| Crystal | Symmetry | System | Theory | Remark | Result |
|---|---|---|---|---|---|
| clean Rh(111) surface after uptake of 4.0 O atoms/nm² | - | removal of one surface atom as RhO2(g), periodic surface cell, 0.75 nm² in area | RPBE//r2SCAN+rVV10 | not checked against measurements; an upper bound; its electronic state is in doubt; r2SCAN+rVV10's magnetism here may be an artefact | removal energy at the easiest site found, with any ligands taken from the surface 5.39 eV |
| pair of neighbouring Cl_S substitutional defects in the same plane of a free-standing 2H-MoS2 monolayer | - | - | r2SCAN+rVV10 | a lower bound, as the guest's own compounds aren't counted; not checked against measurements | formation energy at q = 0 under molybdenum-rich conditions with Cl2 gas as the chlorine source -1.11 eV; formation energy at q = 0 under sulfur-rich conditions with Cl2 gas as the chlorine source 1.66 eV |
| α-cristobalite SiO2(101) with a single-silanol density of 4.9 nm⁻² | - | reaction O-Al(NMe2)2* + H2O → O-Al(NMe2)(OH)* + HNMe2 (co-reactant's ligand exchange; following O-H* + Al(NMe2)3 → O-Al(NMe2)2* + HNMe2; the grafted Al is bonded to one O and one OH of the surface), simulation box cross-sectional area: 1.63 nm2 | HSE06-D3(BJ)//r2SCAN+rVV10 | - | theoretical thin-slab E_g including surface states prior to reaction 5.01 eV; highest occupied level of the slab relative to the vacuum level before the reaction -6.07 eV; lowest unoccupied orbital energy of the unreacted slab on the vacuum scale -1.06 eV; theoretical E_gap (thin slab, incl. surface states, TS) 5.03 eV |
| bare Cu(100) slab | - | C atom (in C2H5; bonded to 2 H and C, and to 2 Cu of the surface) of the adsorbed product of the step ZnEt2 → ZnEt* + Et*, surface coverage 0.99 nm⁻² | RPBE ΔSCF on r2SCAN+rVV10 geometries | its lab check passed, but had no case like this; the product may have lower forms | C 1s core-level binding energy relative to E_F (calibrated against one experimental peak) 283.49 eV |
| interstitial N2 molecule in a-InGaO with In:Ga = 1:2 | - | void-adjacent site average | DD-PBE0 + transition-state theory with r2SCAN prefactors | a learned potential made the glass; not checked against measurements; a lower hop is often missed; one hop doesn't show how mobile it is | log10 of the lowest-barrier hop's rate per second, charge 0, N2 moving to another site, at 100 °C -10.5; log10 of the lowest-barrier hop's rate per second, charge 0, N2 moving to another site, at 250 °C -3.8; log10 of the lowest-barrier hop's rate per second, charge 0, N2 moving to another site, at 400 °C -0.1 |
| Al3Sc | Pm-3m | calcium diffusion by exchange with a vacancy, substituting for Al, as a complex with a vacant Al site | PBEsol on r2SCAN geometries | not checked against measurements; activation energies built on it missed their lab check | migration barrier in all three dimensions 1.39 eV; highest transition-state energy among the impurity hops, referenced to the ground-state impurity–vacancy complex 1.39 eV |
| Si(111), with one OH on each top Si atom | - | reaction O-H* + AlMe3 → O-AlMe2* + CH4 (first ligand exchange), simulation box cross-sectional area: 1.15 nm2 | HSE06-D3(BJ)//r2SCAN+rVV10 | not checked against measurements; includes a rearrangement after desorption | E_des of the gas-phase product -0.17 eV |
| AlN | - | Gd_Al, neutral charge state | r2SCAN + T-matrix | not checked against measurements | lowest resonance frequency in phonon scattering from the phase shifts, including broad resonances 3.0 THz |
| elementary step HI* + O* → OH* + I* on Mo5Si3(110) with Si termination | - | - | harmonic transition-state theory on r2SCAN+rVV10//rev-vdW-DF2 | the same calculation in rev-vdW-DF2 missed its lab check on barriers | base-10 logarithm of the per-site forward rate constant in s⁻¹ at 200 °C and unit coverages 10.1; base-10 logarithm of the per-site forward rate constant in s⁻¹ at 300 °C and unit coverages 10.5; base-10 logarithm of the per-site forward rate constant in s⁻¹ at 400 °C and unit coverages 10.9; log10 of the reverse rate coefficient in s⁻¹ per surface site at 300 °C, for unit coverages of the reacting species -0.1 |
| reaction chd* → cyclo[CH2CHCHCHCHCH]* + H* on Ru(0001) precovered with 3.1 Me-amd per nm² | - | 1.59 nm² cell, Me-amd: N,N'-dimethylacetamidinate, chd: 1,3-cyclohexadiene | harmonic transition-state theory on RPBE//rev-vdW-DF2 | any barrier to entering the layer is left out; may be too fast, as any rise to the separated fragments isn't counted | log10 γ (reaction probability per gas-phase collision with the surface, no blocking by the layer, 300 °C) -36.1 |
| amorphous In-Ga-Zn oxide (In:Ga:Zn = 2:1:3) | - | O atom (bonded to 1 In and 2 Ga; 3.41 Å from the defect) at an O vacancy holding one H (charge -1; as H on metal; the missing O was bonded to 2 In and 1 Ga; nearest metals In at 1.9 Å, Ga at 1.9 Å, In at 2.4 Å, Zn at 2.6 Å and Zn at 3.3 Å) | r2SCAN meta-GGA | such values missed their lab check; a learned potential made the glass; it may ionize in a larger cell; metals trap two of the electrons, and in HSE06 such forms are almost never as stable as charge +1 | C_Q (e²qQ/h) of ¹⁷O 3.62 MHz; electric field gradient asymmetry parameter 0.53 |
| inward diffusion of O at the Al/Ir-terminated IrAl(110) surface | - | the most weakly bound atom of an adsorbed layer of 9.8 O atoms/nm² (5 per cell), with the others left on the surface, from its most stable site up to 2.15 Å deep to that 2.15 to 4.3 Å deep | BEEF-vdW on rescaled rev-vdW-DF2 geometries | not checked against measurements; the saddle leads to a state with a displaced host atom; not the effective barrier, as the route passes a lower minimum that would trap the atom | transition-state energy relative to the initial state, excluding zero-point energy 2.48 eV |
| bare iridium (111) substrate | - | band of the rock of CH3 bonded to Al and Ir (the higher in wavenumber of 2 such; one mode per cell) at the reacting site before the step Cl* + AlMe2* → AlMe2Cl (earlier: AlMe2Cl monomer dissociates at its bond to Cl), computational cell 1.0 nm² in area | rev-vdW-DF2 | not checked against measurements | infrared intensity I_⊥ (per cell, field perpendicular to the surface plane) 0.1 km/mol |
| hydroxylated (0001) surface of hexagonal La2O3 with 10.0 OH groups per square nanometer | - | band of the symmetric C-H stretch of CH3 bonded to Si (3 modes per cell) at the reacting site after the step O-H* + SiMe3(NMe2) → O-SiMe3* + HNMe2, computational cell 1.2 nm² in area | rev-vdW-DF2 | one of several forms of this termination; the product may have lower forms | average bond length for the stretching mode 1.105 Å |
| the reaction Mo(NH3)P(PF3)4* → Mo(NH3)(PF3)4* + P* on Mo/N-terminated β-Mo2N(001) | - | - | rev-vdW-DF2 | this method puts whole depositions too far uphill | energy of reaction with all species adsorbed separately -0.12 eV |
| C | Fd-3m | Be on C's site next to N on C's site, charge 0, spin 1/2, about Cs symmetry, nucleus: C with 4 C at 1.49 to 1.55 Å, 1.49 Å from the atom with the most spin | r2SCAN on HSE06 geometries | in a test radical the isotropic part was over 25% off the all-electron value | A_iso(¹³C) -10.5 MHz; dipolar ¹³C hyperfine coupling constant T (A∥ = a_iso + 2T) 1.87 MHz |
| β-Si3N4(0001) surface with 6.0 NH2 groups and 6.0 NH groups per nm² | - | etch step (*N)2(*NH)Zr(NH2) + HF(g) + H2O(g) → (*N)2(*NH)ZrF + H2O(g) + NH3(g) (HF replacing NH2, with H2O as the proton's relay; Zr in place of the reacting Si atom; the site also has a dative bond to *NH), simulation box with 1.50 nm² in-plane area | HSE06-D3(BJ)//r2SCAN+rVV10 | the saddle covers only a later part of the step; the saddle may be that of another motion | theoretical electronic gap of the thin slab model at the TS geometry, counting surface states 4.03 eV |
| 4H-SiC | P63mc | Ta on Si's site, 4H polytype, charge -1, spin 1, on the quasi-cubic site of Si, about C3v symmetry, nucleus: C with 3 Si at 1.86 Å and 1 Ta at 2.21 Å, 2.21 Å from the atom with the most spin | r2SCAN on HSE06 geometries | - | spin-up minus spin-down electron count in the atom's Voronoi cell 0.042 electrons |
| amorphous indium gallium zinc oxide with an atomic ratio of In:Ga:Zn = 4:1:1 | - | O atom (bonded to 3 In and 1 Ga; 3.14 Å from the defect) at an O vacancy holding one H (charge +1; as H on metal; the missing O was bonded to 2 In and 1 Ga; nearest metals Ga at 1.7 Å, In at 2.4 Å, In at 2.6 Å, In at 3.3 Å and In at 3.6 Å) | r2SCAN meta-GGA | such values missed their lab check; a learned potential made the glass; the sign means little, as η is near 1 | C_Q (e²qQ/h) of ¹⁷O 1.97 MHz; electric field gradient asymmetry parameter 0.95 |
| amorphous Si2N2O surface with NH2, OH and NH densities of 1.7, 3.4 and 3.4 nm⁻², respectively | - | C atom (bonded to 3 H and C) of intact adsorbed butanal, surface coverage 0.85 nm⁻² | r2SCAN ΔSCF on r2SCAN+rVV10 geometries | its lab check passed, but had no case like this; one small patch, and a learned potential made the glass; the surface is metastable, as it has a lower form | BE(C 1s) relative to E_vac of the surface prior to adsorption (single-line experimental calibration) 289.93 eV |
| wet-etch step in which aqueous HF2⁻ and NH4⁺ together break the Ta-O bond of the Ta2O5 model TaO(OH)2-OTaO(OH)2 | - | microsolvated by 3 additional waters, etchant at 1 mol L⁻¹ with its components already associated, alternative to the lowest-energy path found, new group first adds to the metal | r2SCAN-D4/SMD//B3LYP-D4 | this method missed its lab check; the vibrations don't confirm a saddle; the metal has fewer neighbors than in many solids, so may react far more easily than its film; the metal may hold too few waters; ωB97M-V's barriers on metals are below measured ones; forms with a further bridge, which can be much lower, were left out | Gibbs free energy barrier at 25 °C (largest rise from the reactants or any preceding minimum) 73.7 kJ mol⁻¹ |
| H interstitial in an amorphous In-Ti mixed oxide (In:Ti = 5:1 by moles of metal) | - | realization no. 4 of the 155-atom cell | r2SCAN + transition-state theory | a learned potential made the glass; the activation energy is too high, to judge by measurements on In-Ga-Zn oxides | log10 D (cm²/s) at 100 °C, q = +1 -15.2; log10 D (cm²/s) at 200 °C, q = +1 -12.4; log10 D (cm²/s) at 300 °C, q = +1 -10.6; log10 D (cm²/s) at 400 °C, q = +1 -9.3 |
| InP | - | S_P-H_i pair, charge 0, C3v symmetry, local vibrational mode: the 3rd highest of 4 found about its light atoms, 2-fold degenerate, in a phonon gap | HSE06 at r2SCAN's lattice | its lab check passed, but had no case like this; the structure may be metastable in r2SCAN | harmonic mode frequency ω (64-site supercell, Brillouin zone sampled at one point) 259 cm-1 |
| a-GaZnO (Ga:Zn = 5:1) | - | O atom (neighbours Ga at 1.83 Å (which has 4 O), Ga at 1.85 Å (4 O), Zn at 2.04 Å (4 O)), melt-quench model no. 2, without defects, 1 eV smearing, energy calibration from the experimental ZnO peak position | r2SCAN with half a core hole | not checked against measurements; a learned potential made the glass | X-ray absorption cross-section σ at O K-edge peak 1 of 3 1.24 Mb; absolute height of the 2nd of 3 peaks in the oxygen K-edge absorption spectrum 0.74 Mb; O K-edge XANES peak cross-section (peak 3 of 3) 0.62 Mb |
| a-InZnO (In:Zn = 5:1) | - | O atom (bonded to 3 In; 3.43 Å from the defect) at an O vacancy holding one H (charge +1; as H on metal; the missing O was bonded to 3 In; nearest metals In at 2.1 Å, In at 2.3 Å, In at 2.4 Å, Zn at 3.1 Å and In at 3.8 Å) | HSE06 on r2SCAN geometries | such values missed their lab check; a learned potential made the glass | C_Q (e²qQ/h) of ¹⁷O 4.53 MHz |
| reaction AlH(CH3)2* → AlH(CH3)* + CH3* on Al-terminated RuAl(100) precovered with 1.9 dmbd per nm² | - | 1.61 nm² cell, dmbd: 2,3-dimethylbutadiene | harmonic transition-state theory on rev-vdW-DF2 | this method missed its lab check on clean surfaces' barriers; the program warned about an electronic state | log10 of the reverse rate coefficient in s⁻¹ per surface site at 300 °C, for unit coverages of the reacting species 5.1 |
| Mo3Si | Pm-3n | Pd dissolved, Δμ_i ≤ 0 and vacancy E_f ≥ 0 as the only bounds on the rich limits, no limits from other compounds | RPBE on r2SCAN geometries | the same calculation in r2SCAN missed its lab check; this route is in doubt | activation energy for Mo-vacancy-mediated diffusion at equilibrium under Mo-rich conditions, referenced to the most stable site 4.96 eV; activation energy for Mo-vacancy-mediated diffusion at equilibrium under Si-rich conditions, referenced to the most stable site 3.37 eV |
| HfZrO4 | Pc | Al on Zr's site next to interstitial H, net spin 1 μB at charge -1 and 0 μB at charge -2, in a metastable form at charge -1 | DD-r2SCAN | one charge is never the lowest (negative U); such barriers missed their lab check, and real ones can be far lower | classical activation energy for electron capture at charge -1, from the CC diagram 0.13 eV; Marcus-theory energy barrier to electron capture, initial charge -1 0.17 eV |
| GaF3(01-12) with one added GaF3 unit | - | reaction Ga* + 3 F* + HNMe2(g) → GaF2(NMe2)(g) + HF(g) at the added Ga atom (originally bonded to 6 F), periodic surface cell, 2.01 nm² in area | HSE06-D3(BJ)//r2SCAN+rVV10 | r2SCAN+rVV10 missed its lab check on which materials etch | ΔE_overall per atom removed 2.68 eV |
| interstitial H near the Ge(001)/HfO2 interface | - | 0.2 Å into the amorphous HfO2 from interface 1, the upper (001) face of Ge against HfO2, bonded to 1 O at charge +1, bonded to 1 O at charge -1 | HSE06 hybrid DFT | one site in one model; shallow levels aren't counted; includes a wider rearrangement of the stack | most stable charge state over the full Ge bandgap 1 e |
| fluorite CaF2 | - | vacancy-mediated lithium diffusion on the calcium sublattice, path: the lowest for long-range travel, charge -3 | r2SCAN meta-GGA | the pair may not be bound; not checked against measurements | lowest principal value of the migration dipole tensor, P_saddle − ⟨P_ground⟩ with the ground state averaged over its orientations (positive when it dilates the lattice) -3.7 eV; middle eigenvalue of ΔP = P_saddle − ⟨P_ground state⟩, with ⟨ ⟩ the average over orientations (positive for lattice expansion) 3.9 eV; largest eigenvalue of ΔP_ij = P_ij(saddle) − ⟨P_ij(ground state)⟩ averaged over orientations (positive for lattice expansion) 12.5 eV |
| a-InZnO (In:Zn = 1:5) | - | Zn atom (neighbours O at 1.87, 1.92, 2.11 and 2.17 Å; nearest metal Zn at 3.07 Å; 2.75 Å from the defect) at interstitial H (charge +1; as a hydroxyl; nearest metals Zn at 2.3 Å, Zn at 2.4 Å, Zn at 2.8 Å, Zn at 2.8 Å and Zn at 2.8 Å) | LAK ΔSCF on r2SCAN geometries | not checked against measurements; a learned potential made the glass; without the cell's charged background, about 0.2 eV higher per unit of positive charge | Zn 2p core-level shift (CLS) from the mean Zn binding energy in the pristine film 0.52 eV |